Within r²SCAN+rVV10, the etch step *ZnF2 + HF(g) → *ZnF2-F + H (on 1 O) (HF splitting its H-F bond) on fluorinated wurtzite ZnO(10-10), with 11.9 F per nm² (1.34 nm² cell) (remark: the surface is metastable, as it has a lower form) is found to have a d(Zn–F) of the new bond in the product of 1.90 Å.